Relaxed structures from a DFT study of these cases:
- an S vacancy with added 2 H near the interface of amorphous Al2O3 on monolayer MoS2
- an S vacancy near the interface of amorphous Al2O3 on monolayer MoS2

They can include metastable forms and reference structures, such as a clean host or a free molecule. Learned potentials proposed many of the starting structures, and made any amorphous part.

A periodic cell (Al60H10Mo16O94S31, charge -2), relaxed in HSE06+D3(BJ):
211
Lattice="12.6898 0 0 0 10.9897 0 0 0 19.6064" pbc="T T T"
S 3.991 7.107 1.53
S 3.997 1.586 1.643
S 5.593 4.31 1.613
S 2.421 4.387 1.638
S 0.745 7.155 1.596
S 2.393 9.83 1.634
S 5.63 9.902 1.589
S 8.753 9.894 1.65
S 0.819 1.625 1.715
S 7.174 1.632 1.675
S 10.33 1.648 1.673
S 8.739 4.381 1.674
S 11.923 4.393 1.655
S 7.126 7.123 1.658
S 10.292 7.135 1.662
S 11.878 9.881 1.677
Mo 5.487 6.111 3.106
Mo 2.353 6.324 3.084
Mo 4.11 8.921 3.077
Mo 2.421 0.666 3.179
Mo 5.587 0.685 3.19
Mo 8.755 0.716 3.208
Mo 11.903 0.715 3.209
Mo 4.033 3.426 3.162
Mo 0.834 3.491 3.186
Mo 7.155 3.457 3.211
Mo 10.342 3.482 3.205
Mo 8.717 6.213 3.192
Mo 11.907 6.235 3.182
Mo 0.763 8.925 3.176
Mo 7.157 8.999 3.171
Mo 10.307 8.97 3.206
H 3.985 7.125 3.98
S 2.472 9.74 4.641
S 0.834 1.618 4.706
S 3.989 1.599 4.702
S 7.159 1.618 4.749
S 10.343 1.65 4.737
S 5.527 4.383 4.741
S 8.742 4.394 4.739
S 11.951 4.419 4.699
S 2.462 4.487 4.652
S 0.845 7.139 4.737
S 7.041 7.114 4.676
S 10.301 7.137 4.728
S 5.566 9.812 4.73
S 8.729 9.873 4.74
S 11.909 9.869 4.734
H 1.978 2.859 6.37
H 2.089 10.736 6.534
H 8.163 7.055 6.744
H 8.687 1.534 6.932
H 4.376 1.973 6.867
O 1.979 2.732 7.328
O 11.235 3.517 7.319
O 2.122 10.928 7.49
O 9.198 1.555 7.745
O 4.782 2.078 7.748
O 11.512 6.541 7.74
O 8.396 6.949 7.687
O 10.379 9.156 7.738
O 12.159 0.668 7.82
O 0.534 8.89 7.871
Al 10.943 1.991 7.966
O 3.804 4.872 8.033
O 6.615 4.613 8.05
O 0.948 5.368 8.057
Al 1.131 1.364 8.221
Al 11.887 4.835 8.154
Al 10.094 7.536 8.173
Al 11.817 9.911 8.22
Al 0.55 7.132 8.255
O 2.599 7.633 8.282
O 4.713 9.973 8.287
Al 5.204 3.74 8.395
Al 2.158 4.172 8.375
Al 2.196 9.37 8.419
Al 7.05 6.149 8.602
O 5.532 7.179 8.559
Al 5.233 0.586 8.701
Al 3.865 6.513 8.71
O 6.797 1.185 9.177
O 0.361 2.772 9.254
Al 5.474 8.784 9.305
Al 8.556 1.511 9.433
O 2.197 1.184 9.639
O 10.537 1.971 9.74
O 11.465 4.75 9.882
O 9.988 7.194 9.887
O 2.592 3.855 10.041
O 0.09 7.316 9.988
O 11.91 9.98 10.024
O 9.211 0.043 10.191
O 5.159 3.43 10.151
O 1.994 9.719 10.18
O 7.478 6.264 10.319
O 6.782 9.381 10.275
O 4.748 0.609 10.441
O 3.626 6.219 10.465
Al 1.585 2.551 10.596
Al 11.703 3.085 10.635
O 7.94 2.651 10.664
Al 11.408 6.334 10.714
Al 10.956 0.295 10.78
Al 6.15 1.985 10.85
O 4.503 8.659 10.777
Al 3.01 0.203 10.866
Al 0.426 8.849 10.881
Al 3.922 4.519 11.066
Al 8.108 10.117 11.138
Al 8.851 7.168 11.316
O 12.352 1.248 11.364
Al 3.318 7.625 11.557
Al 5.498 9.998 11.691
O 0.468 3.354 11.796
Al 6.742 5.67 11.792
O 9.084 8.851 11.853
O 6.922 0.238 11.979
O 10.493 3.477 12.035
O 2.453 1.714 12.066
Al 8.755 3.186 12.09
O 10.124 6.192 12.072
O 1.656 7.968 12.061
O 12.46 5.744 12.238
O 5.213 5.027 12.266
O 11.966 8.478 12.326
O 3.768 10.405 12.335
O 10.466 10.857 12.504
O 5.747 2.346 12.593
O 2.804 4.399 12.56
O 7.6 4.368 12.665
O 7.656 6.841 12.742
Al 0.581 1.671 12.834
Al 0.928 4.502 13.072
Al 10.868 4.925 13.055
Al 0.383 7.203 13.096
O 6.078 9.076 13.126
Al 10.476 9.162 13.066
O 8.691 1.848 13.197
O 3.929 7.2 13.204
O 1.24 0.104 13.641
Al 6.956 1.3 13.593
Al 3.089 2.763 13.588
Al 10.2 1.113 13.684
Al 5.939 3.864 13.7
Al 2.982 10.868 13.776
Al 3.366 5.633 13.917
O 11.877 1.615 14.066
O 1.365 2.913 14.098
Al 8.025 5.733 14.071
O 1.523 5.929 14.058
Al 4.795 8.444 14.115
O 12.1 4.402 14.298
O 9.542 4.784 14.266
O 4.185 3.948 14.484
O 9.353 8.658 14.464
O 3.616 1.314 14.562
O 12.05 7.19 14.634
O 6.456 5.297 14.744
Al 7.38 9.195 14.729
O 6.739 2.653 14.786
O 3.528 9.547 14.834
O 11.569 9.802 14.834
O 6.847 10.945 14.762
Al 0.14 0.004 15.008
O 9.665 0.492 15.19
Al 12.47 2.868 15.37
O 5.912 8.335 15.453
O 3.65 6.053 15.644
Al 12.609 5.679 15.657
O 8.358 6.564 15.686
Al 9.976 7.195 15.761
Al 12.442 8.409 15.942
Al 9.767 4.394 16.009
O 1.054 9.633 16.003
Al 9.934 9.863 15.995
O 0.403 1.313 16.203
O 10.676 2.873 16.211
Al 3.968 1.448 16.318
O 10.874 5.73 16.35
Al 4.148 4.468 16.387
Al 2.762 9.58 16.427
O 8.15 9.671 16.383
O 0.542 4.152 16.481
Al 6.929 5.517 16.53
Al 6.954 0.056 16.617
Al 6.86 2.783 16.551
O 0.877 7.004 16.602
Al 9.726 1.446 16.665
O 3.188 2.964 16.712
O 8.184 4.154 16.727
O 10.806 8.403 16.721
O 5.615 1.335 16.807
Al 2.592 6.686 16.938
O 5.732 4.12 16.968
O 2.878 0.232 17.104
O 8.03 1.481 17.101
Al 5.459 8.13 17.146
O 3.53 8.207 17.233
O 10.471 0.043 17.432
Al 1.859 3.776 17.562
O 6.171 6.676 17.579
Al 1.248 0.816 17.654
O 5.864 9.809 17.682
O 2.84 5.186 17.8
H 11.248 10.878 18.002
O 1.389 2.376 18.538
O 0.259 10.696 18.486
H 5.651 10.094 18.579
H 0.334 10.384 19.39
H 1.155 2.322 19.494
